Computed values

Ni3Si (Pm-3m), dissolved Mo, rich limits set by the pure elements or spontaneous vacancies, ignoring other compounds; r2SCAN (remark: this method missed its lab check; this route is in doubt); equilibrium E_a for Ni-vacancy-assisted diffusion from the ground-state site, Ni-rich 3.80 eV; Si-rich equilibrium activation enthalpy of diffusion via V_Ni, with its most stable site as the zero of energy 1.80 eV